DFT results

The Ti-O pair (Ti on Ru's site and interstitial O) in Ru (P63/mmc) (96-site supercell, 3.13 Å apart, sharing 2 host neighbours, O beside 4 Ru) was studied in RPBE on rescaled r2SCAN geometries (remark: not checked against measurements; may not be converged with the k-mesh), where its binding energy (positive if they attract) equals 0.027 eV.